Calculated properties

derived from the RPA on formation and cohesion (on r²SCAN's orbitals) predicts that LaSr$_{2}$SbO$_{6}$ [P2$_{1}$/c] has a RPA formation energy per O atom of -4.75 eV. derived from the RPA on formation and cohesion (on r²SCAN's orbitals) predicts that Ruddlesden-Popper HfSr$_{2}$O$_{4}$ has a RPA formation energy per O atom of -6.05 eV.